Computed values

We ran vdW-DF3-opt1 on Cu7Te (space group Fm-3m) and found that its electronic density of states near the Fermi level (within about 0.2 eV) is 0.392 states/eV per atom, its Voigt–Reuss–Hill shear modulus is 27.87 GPa, its VRH-averaged elastic modulus E is 78.21 GPa, its c11 is 150.2 GPa, its c12 is 126.5 GPa and its c44 is 48.72 GPa.